r2SCAN+U predicts that BiMnO3 [Cc] has a ⟨q<sub>Bader</sub>⟩(Bi) of 1.94 e, a ⟨q<sub>Bader</sub>⟩(Mn) of 1.81 e and a ⟨q<sub>Bader</sub>⟩(O) of -1.25 e.